Calculated properties

formula	case	method	remark	result
α-cristobalite SiO2(101) with 4.9 single silanols per nm²	band of the O-H stretch of weakly hydrogen-bonded OH bonded to Si (2 modes per cell) at the reacting site before the step O-HfCl3* + HCOOH → O-HfCl2(O2CH)* + HCl (earlier: HfCl4 binds at O-H and loses Cl as HCl), 1.6 nm² cell	rev-vdW-DF2	-	mean length of the stretching bonds 0.974 Å
clean Mo(110)	band of the symmetric Mo-N stretch of N bonded to C and three Mo (mixed with the motion of the slab's own bonds; one mode per cell) at the reacting site after the step NMe2* → NMe* + CH3* (earlier: NMe2 is adsorbed alone), A_cell = 1.1 nm²	rev-vdW-DF2	the product may have lower forms	mean length of the stretching bonds 2.107 Å
amorphous InGaZnO4 with a surface OH density of 6.9 nm⁻²	band of the C-C stretch of CH3 bonded to C (mixed with the rock of CH3 bonded to C; the higher in wavenumber of 2 such; one mode per cell) at the reacting site before the step O-AlMe(OiPr)* + H2O → O-Al(OH)(OiPr)* + CH4 (earlier: AlMe2(OiPr) monomer binds at O-H and loses Me as CH4), A_cell = 1.2 nm²	PBEsol	one small patch, and a learned potential made the glass	mean length of the stretching bonds 1.515 Å
Ir(111) with 0.25 ML of O in fcc hollows, (2×2)	band of the C-C stretch of CH2 bonded to C and Ir (one mode per cell) at the reacting site after the step Ru(EtCp)2 → C14H17Ru* + H* (Ru(EtCp)2 dissociates at a C-H bond of an ethyl's CH3), A_cell = 1.0 nm²	rev-vdW-DF2	the product may have lower forms	mean length of the stretching bonds 1.529 Å
surface-hydroxylated α-Al2O3(1-102) with both non-bridging (4.1 nm⁻²) and bridging (4.1 nm⁻²) OH	band of the O-H stretch of hydrogen-bonded OH bonded to three Al (the lower in wavenumber of 2 such; one mode per cell) at the reacting site after the step O-H* + HfCl4 → O-HfCl3* + HCl, A_cell = 1.2 nm²	r²SCAN+rVV10	the product may have lower forms	mean length of the stretching bonds 1.022 Å; Cartesian force constant between the bond's two atoms (along the bond) 26.0 eV/Å²; hydrogen-bond length from H to O 1.61 Å
β-Si3N4(0001) surface terminated with 6.0 NH2 and 6.0 NH per nm²	band of the C-N stretch of N bonded to C and Mo (mixed with the rock of CH3 bonded to C; skeletal bend at C bonded to three C and N; the lower in wavenumber of 2 such; one mode per cell) at the reacting site after the step N-H* + Mo(NtBu)2(NMe2)2 → N-Mo(NtBu)2(NMe2)* + HNMe2, A_cell = 1.5 nm²	r²SCAN+rVV10	the product may have lower forms	mean length of the stretching bonds 1.452 Å; Cartesian force constant between the bond's two atoms (along the bond) 14.9 eV/Å²; share of the named motion in the band 35 %
clean Rh(111)	band of the antisymmetric C-H stretch of CH3 bonded to C (the highest in wavenumber of 3 such; 2 modes per cell) at the reacting site after the step ZnEt2 → ZnEt* + Et*, A_cell = 1.0 nm²	rev-vdW-DF2	the product may have lower forms	mean length of the stretching bonds 1.104 Å
(NH2 + H)/Si(100)-(2×1) with one pair on every dimer and all pairs oriented alike along the row	band of the Si-H stretch of SiH bonded to three Si (one mode per cell) at the reacting site after the step N-H* + Hf(NEtMe)4 → N-Hf(NEtMe)3* + HNEtMe, A_cell = 1.2 nm²	rev-vdW-DF2	the product may have lower forms	mean length of the stretching bonds 1.503 Å
hydroxylated monoclinic ZrO2(-111) (bridging OH density 4.5 nm⁻²)	band of the O-H stretch of OH bonded to Hf and two Zr (one mode per cell) at the reacting site after the step O-HfCl3* + H2O → O-HfCl2(OH)* + HCl (earlier: HfCl4 binds at O-H and loses Cl as HCl), A_cell = 1.3 nm²	PBEsol	the product may have lower forms	mean length of the stretching bonds 0.977 Å
hydroxylated monoclinic HfO2(-111) slab carrying 2.3 bridging and 2.3 terminal OH groups per square nanometer	band of the Hf-O stretch of O bonded to two Hf (one mode per cell) at the reacting site after the step O-H* + O-HfCl3* → (O)2HfCl2* + HCl (earlier: HfCl4 binds at O-H and loses Cl as HCl), A_cell = 1.3 nm²	rev-vdW-DF2	the product may have lower forms	mean length of the stretching bonds 2.036 Å
bare Ru(0001)	band of the antisymmetric Mo-F stretch of F bonded to Mo and Ru (mixed with the Ru-F stretch of F bonded to Mo and Ru; skeletal bend at Mo bonded to five F and three Ru; the lower in wavenumber of 2 such; one mode per cell) at the reacting site after the step MoF6 → MoF5* + F*, 1.0 nm² cell	r²SCAN+rVV10	the product may have lower forms	mean length of the stretching bonds 2.105 Å; Cartesian force constant between the bond's two atoms (along the bond) 3.8 eV/Å²; share of the named motion in the band 39 %